α-aluminium oxide, Hf-La pair (HfAl–LaAl), charge 0, spin 1/2, about C3 symmetry, nucleus: Hf with 6 O at 2.06 to 2.11 Å, part of the defect and with the most spin; DD-PBE0 on HSE06 geometries; net spin on the atom (in its Voronoi cell): 0.547 electrons
AlN (aluminum nitride), Ti substitutional on Al (TiAl), charge -1, spin 1, about C3v symmetry, nucleus: Ti with 4 N at 2.07 to 2.22 Å, part of the defect and with the most spin; r2SCAN on HSE06 geometries; net spin on the atom (in its Voronoi cell): 1.548 electrons